| formula | symmetry | case | method | remark | result |
|---|---|---|---|---|---|
| amorphous Al2O3 with 7.2 OH/nm² | - | methoxytrimethylsilane adsorbed, 1.11 nm² of surface per supercell | HSE06-D3(BJ)//r2SCAN+rVV10 | not checked against measurements; one patch of a glass that a learned potential made; the slab has a lower form | molecular adsorption energy (negative if bound) -1.17 eV |
| hydroxylated α-cristobalite SiO2(101) (single silanols, 4.9 OH/nm²) | - | band of the Si-O stretch of OH bonded to Si (mixed with the motion of the slab's own bonds; the lower in wavenumber of 2 such; one mode per cell) at the reacting site after the step O-H* + SiMe2(NMe2)2 → O-SiMe2(NMe2)* + HNMe2, computational cell 1.6 nm² in area | PBEsol | such values missed their lab check in r2SCAN+rVV10; the product may have lower forms | harmonic wavenumber 891 cm-1 |
| TiN(111), with a full layer of O in the places of the next N, after adsorbing 6.5 F per nm² | - | reaction 1/2 F2(g) → F(surface), periodic surface cell, 0.93 nm² in area | RPBE//r2SCAN+rVV10 | not checked against measurements; a rebuilt layer, which a real surface needn't reach | mean reaction energy (from zero up to this coverage) -3.45 eV; mean reaction energy (from 3.2 per nm² up to this coverage) -2.82 eV |
| gas-phase dissociative electron attachment e⁻ + GeH3(NEt2) → GeH3 + NEt2⁻ | - | - | B2GP-PLYP-D3(BJ)//ωB97X-D3(BJ) | not checked against measurements | thermochemical threshold energy at 0 K 2.35 eV |
| vacuum-separated Hf0.5Zr0.5O2 (101) slab containing 3 cation planes and constructed from the tetragonal structure (space group P42/nmc) | - | Miller indices referred to a 3.6 × 3.6 × 5.2 Å cell, alternating Hf and Zr planes, clean surface | r2SCAN+rVV10 | not checked against measurements; it may have no barrier to the lower form; only metastable | mean bond length of O bound to 3 cations (at the face with the higher vacuum level) 2.23 Å; mean Bader charge of O bound to 3 cations (at the face with the higher vacuum level) -1.34 e; mean bond length of O bound to 4 cations (at the face with the higher vacuum level) 2.20 Å; mean Bader charge of O bound to 4 cations (at the face with the higher vacuum level) -1.34 e |
| commensurately strained Al0.25Ga0.75N on (0001) GaN | - | N atom (bonded to 1 H at 1.01 Å and 3 Ga at 1.95 Å; bonded to the added H; 3.7 Å into the Al0.25Ga0.75N from the interface at the Ga face (0001) of GaN) at interstitial H (charge +1; 2.7 Å into the Al0.25Ga0.75N from the interface at the Ga face (0001) of GaN) in a stack | PBEsol ΔSCF on HSE06 geometries | atoms' shifts narrowly missed their lab check; one small model of the interface; the alloy is an ordered stand-in; includes this model's interface dipole | core-level N 1s binding-energy shift (relative to the mean line inside the GaN without the defect) 1.04 eV; initial-state part of the N 1s shift (relative to the mean line inside the GaN without the defect) 0.63 eV; final-state (screening) part of the N 1s shift (relative to the mean line inside the GaN without the defect) 0.41 eV |
| Ru(0001), with a quarter layer of O in hcp hollows (2×2) | - | O atom (bonded to H and C; donating 2 H bonds to O) of intact adsorbed acetylacetone (enol), coverage 0.99 per nm² | RPBE ΔSCF on r2SCAN+rVV10 geometries | its lab check passed, but had no case like this | core-level O 1s binding energy (from the Fermi level, calibrated to one measured line) 533.09 eV |
| clean amorphous InGaZnO4 surface | - | etch step *Zn + *OH + HF(g) → *Zn-F + H2O(g) (HF turning OH into H2O, with its F going to Zn; once the site has reacted with 1 HF), periodic surface cell, 1.16 nm² in area | r2SCAN+rVV10 | not checked against measurements; a barrierless path may exist; one patch of a glass that a learned potential made; the saddle may be that of another motion | activation barrier (from an intermediate) 0.26 eV; transition-state energy (relative to the separated reactants) -0.13 eV |
| the reaction SiHI* → SiI* + H* on Si-terminated tetragonal MoSi2(112) | - | - | harmonic transition-state theory on optB88-vdW//rev-vdW-DF2 | the same calculation in rev-vdW-DF2 missed its lab check on barriers; the surface itself rearranges | log10 of the forward rate constant in s⁻¹ (200 °C) 6.8; log10 of the forward rate constant in s⁻¹ (300 °C) 7.9; log10 of the forward rate constant in s⁻¹ (400 °C) 8.6; log10 of the backward rate constant in s⁻¹ (300 °C, per site at unit coverages) 6.8 |
| gas-phase ion-pair formation e⁻ + ZrCp(OH)2 → Zr(OH)2⁺ + Cp⁻ + e⁻ | - | - | PBE0-D3(BJ)//ωB97X-D3(BJ) | not checked against measurements | thermochemical threshold energy at 0 K 8.91 eV |
| AsH3⁺ formation by elimination of neutral AlCl from gas-phase AlCl(AsH3)⁺ | - | - | ωB97M-V//ωB97X-D3(BJ) | not checked against measurements | dissociation energy at 0 K 1.94 eV |
| H2 on I-precovered Ir(111) (6.8 I/nm²) | - | slab area 1.03 × 10⁻¹⁴ cm² per cell | rev-vdW-DF2 | a rough estimate, and no saddle | energy to press the molecule through the layer, relative to the gas 0.69 eV |
| gas-phase ion-pair dissociation e⁻ + InCl3(PH3) → InCl2(PH3)⁺ + Cl⁻ + e⁻ | - | - | PBE0-D3(BJ)//ωB97X-D3(BJ) | not checked against measurements | thermochemical threshold energy at 0 K 7.32 eV |
| amorphous TiO2 with 4.1 OH/nm² | - | reaction MoCl5 → MoCl4* + Cl* at a full inhibitor layer of 3-hexyne (bound by hexyne + H* → C6H11*; 2.7 per nm²), less one molecule per cell,, 1.46 nm² of surface per supercell | r2SCAN+rVV10 | an unconfirmed saddle; one patch of a glass that a learned potential made | reacting Mo-O distance at the transition state 1.84 Å; reacting Cl-Ti distance at the transition state 2.35 Å; reacting Mo-Cl distance at the transition state 3.07 Å; reacting O-Ti distance at the transition state 2.54 Å |
| gaseous (SiCl3)2O | - | name: hexachlorodisiloxane | ωB97M-V//ωB97X-D3(BJ) | not checked against measurements | anion vertical detachment energy 3.00 eV |
| monoclinic As2Se3 | P21/c | Mo on As's site, on the 4e site with 3 Se neighbours at a mean 2.43 Å | r2SCAN+rVV10 with HSE06 band edges | a lower state may be missing | zero phonon line (electron capture at charge +1) 1.37 eV; relaxation energy (electron capture at charge +1) 0.33 eV; mean phonon energy (electron capture at charge +1) 19 meV; lower bound on the Huang Rhys factor (electron capture at charge +1) 17.0; classical barrier to nonradiative capture (electron capture at charge +1) 0.83 eV; emission width at 300 K (electron capture at charge +1) 0.31 eV |
| hydrogen-terminated silicon (100)-(2×1) with one hydrogen atom at each end of every dimer | - | band of the twist of CH2 bonded to two C (one mode per cell) at the reacting site after the step Si-H* + Si(nPr)(OMe)3 → Si-Si(nPr)(OMe)2* + MeOH, computational cell 1.2 nm² in area | r2SCAN+rVV10 | the product may have lower forms | harmonic wavenumber 1322 cm-1; harmonic wavenumber with D in place of H 970 cm-1 |
| bare Co(0001) | - | ordered monolayer of the sulfonic acid C4H10O3S (R-SO3H → RSO3* + ½ H2, R = butyl), 3.81 molecules per nm², 1 per cell | r2SCAN+rVV10 on rev-vdW-DF2 geometries | not checked against measurements | reaction energy per molecule (from the uncoated surface and the gas, negative if favourable) -1.65 eV; work function of the uncoated surface 5.11 eV |
| N on O's site in amorphous In-Ga-Zn oxide (In:Ga:Zn = 1:3:2) | - | at an O site originally bonded to Ga at 1.79 Å, Zn at 1.94 Å, Zn at 2.10 Å, In at 2.41 Å, Fermi level at the conduction band minimum, against ½N2 and ½O2 | HISS | a learned potential made the glass; not checked against measurements, and a related check on crystals missed; a single hole may be bound too weakly; one site in one model | formation energy (charge 0) 5.07 eV |
| clean Cu(110) | - | etch step CH3Cl(g) → CH3 (on 2 Cu) + Cl (on 2 Cu) (CH3Cl breaking its C-Cl bond), periodic surface cell, 1.08 nm² in area | r2SCAN+rVV10 | - | zero-point correction to the adsorption energy before reaction 0.02 eV; zero-point correction to the reaction energy (from the separated reactants to the product) -0.07 eV |
| the reaction CH3C(CH2)C(CH3)CH3* → dmbd* + H* on Ru/Si-terminated CsCl-type RuSi(110) | - | dmbd: 2,3-dimethylbutadiene | rev-vdW-DF2 | not checked against measurements | reaction energy (each species adsorbed separately) -0.04 eV |
| HN(CH3)2(ads) on Mo(321) | - | - | r2SCAN+rVV10//rev-vdW-DF2 | the same calculation in rev-vdW-DF2 missed its lab check on binding energies | harmonic free energy of adsorption at 10 Pa (200 °C) -0.32 eV; harmonic free energy of adsorption at 10 Pa (300 °C) -0.08 eV; harmonic free energy of adsorption at 10 Pa (400 °C) 0.16 eV |
| pair of neutral Si and Xe atoms in vacuum | - | ΔE = E_pair − ΣE_atom, lowest electronic state identified | scalar-relativistic r2SCAN | not checked against measurements | interaction energy (0.25 Å apart) 7985.6 eV; interaction energy (0.3 Å apart) 5330.5 eV; interaction energy (0.35 Å apart) 3668.2 eV; interaction energy (0.4 Å apart) 2581.4 eV; interaction energy (0.45 Å apart) 1873.1 eV; interaction energy (0.5 Å apart) 1400.6 eV |
| the reaction SiF2CH3* → CH3* + SiF2* on Ni/Si-terminated NiSi(111) | - | - | harmonic transition-state theory on optB88-vdW//rev-vdW-DF2 | the same calculation in rev-vdW-DF2 missed its lab check on barriers; a stray imaginary mode, so a lower structure may lie near | log10 of the forward rate constant in s⁻¹ (200 °C) 2.2; log10 of the forward rate constant in s⁻¹ (300 °C) 4.0; log10 of the forward rate constant in s⁻¹ (400 °C) 5.3; log10 of the backward rate constant in s⁻¹ (300 °C, per site at unit coverages) 1.1 |
| gaseous FeF2(CO)3 | - | name: tricarbonyldifluoroiron | ωB97M-V//ωB97X-D3(BJ) | not checked against measurements | vertical ionization energy 9.14 eV |
| wurtzite aluminum nitride | - | vacant nitrogen site (Vac_N), ground-state structure at each charge state q | HSE06 | the spin is unsure; not checked against measurements | transition level above the valence band top at a hydrostatic volume change of -1.5% (0/-1) 4.801 eV; transition level above the valence band top at a hydrostatic volume change of +1.5% (0/-1) 4.738 eV; transition level above the valence band top at -2% biaxial strain in the (001) plane (0/-1) 4.919 eV; transition level above the valence band top at +2% biaxial strain in the (001) plane (0/-1) 4.551 eV; transition level above the valence band top at -1% strain under uniaxial stress along [100] in the most favourable orientation (0/-1) 4.788 eV; transition level above the valence band top at +1% strain under uniaxial stress along [100] in the most favourable orientation (0/-1) 4.722 eV |
| 4H-silicon carbide | P63mc, No. 186 | calcium hopping between interstitial positions, path: the lowest for long-range travel within one plane, charge +2 | PBEsol | a rival form or path lies close; not checked against measurements | migration volume (positive if pressure raises the barrier) 4.8 Å³; slope of the migration barrier with tensile biaxial strain in the (001) plane 37 meV/%; slope of the migration barrier with tensile strain under uniaxial stress along [100] (minimum over orientations) 10 meV/%; slope of the migration barrier with tensile strain under uniaxial stress along [100] (maximum over orientations) 16 meV/% |
| atomic N adsorbed on aminated monoclinic HfO2(001), with 3.8 bridging NH2 and 3.8 bridging OH per nm² | - | at an adsorbate coverage of 0.95 per square nanometre | RPBE-D3//r2SCAN+rVV10 | not checked against measurements; the surface is metastable, as it has a lower form; at best metastable, as a reacted form is lower in r2SCAN+rVV10; a bond of the surface opens | adsorption energy (negative if bound) -1.66 eV; adsorption energy (against half a free N2 molecule) 3.40 eV |
| amorphous Si2N2O with surface coverages of 1.7 nm⁻² for NH2, 3.4 nm⁻² for OH and 3.4 nm⁻² for NH | - | reaction PH2(tBu) → C4H10P* + H* (by P-H scission, with the H going to the surface's N or O, opening one of the surface's Si-N bonds; PH2(tBu) = (tert-butyl)phosphine), 1.18 nm² of surface per supercell | rev-vdW-DF2//r2SCAN+rVV10 | not checked against measurements; its edge-sharing tetrahedra may be unusually reactive; one patch of a glass that a learned potential made; the slab has a lower form | reaction energy (from the separated reactants to the adsorbed products, with the surface annealed) -0.34 eV |
| EI fragmentation SiO + e⁻ → O⁺ + Si + 2e⁻ in the gas phase | - | - | PBE0-D3(BJ)//ωB97X-D3(BJ) | not checked against measurements | thermochemical threshold energy at 0 K 21.66 eV |
| oxygen vacancy point defect in non-crystalline Ga2O3 | - | structure 7, 180 atoms per cell | HSE06 + transition-state theory with r2SCAN prefactors | a learned potential made the glass; not checked against measurements; corrected for the glass's own relaxation | log10 of the defect's diffusivity in cm²/s (at 100 °C, Fermi level at the conduction band minimum, with trapping at charge 0) -27.9; log10 of the defect's diffusivity in cm²/s (at 200 °C, Fermi level at the conduction band minimum, with trapping at charge 0) -22.0; log10 of the defect's diffusivity in cm²/s (at 300 °C, Fermi level at the conduction band minimum, with trapping at charge 0) -18.2; log10 of the defect's diffusivity in cm²/s (at 400 °C, Fermi level at the conduction band minimum, with trapping at charge 0) -15.5 |
| clean W(110) | - | inhibitor layer of methanethiol (bound by MeSH → CH3S* + ½ H2), 1.48 nm² of surface per supercell | rev-vdW-DF2//r2SCAN+rVV10 | r2SCAN+rVV10 missed its lab check on layers' densities and losses; its electronic state is in doubt | reaction energy per added molecule (from 4.7 to 6.1 per nm²) -1.88 eV; reaction energy per added molecule (from 6.1 to 6.7 per nm²) -1.06 eV; reaction energy per added molecule (from 6.7 to 7.4 per nm²) -1.27 eV; reaction energy per added molecule (from 7.4 to 8.1 per nm²) -0.61 eV; reaction energy per added molecule (from 8.1 to 8.8 per nm²) 0.08 eV |